Computed values

We ran r²SCAN on HfGeO4 [P-4m2] (remark: doubtful) and found that its direction-averaged hole mass mh (harmonic mean) is 1.677 mₑ.